HfTiInN (P-3m1) by GGA-PBEsol => phonon-limited resistivity at 300 K 30.9 μΩ cm